Na2Pb3S4 (space group C2/m) by HSE06 -> theoretical least direct gap 2.12 eV, theoretical band gap with spin-orbit coupling 1.78 eV, theoretical least direct gap with spin-orbit coupling 1.78 eV
BiFe(BO3)2 (space group R-3) by HSE06 -> theoretical least direct gap 3.20 eV, theoretical band gap with spin-orbit coupling 3.08 eV